crystal  symmetry  system  method  remark  activation energy of diffusion at a fixed vacancy concentration [eV]
MoSi2  I4/mmm  Al diffusion via vacancies, replacing silicon, with a silicon-site vacancy as its partner  optB86b-vdW on r2SCAN geometries  the same calculation in r2SCAN missed its lab check; may not be converged with the cell's size  0.66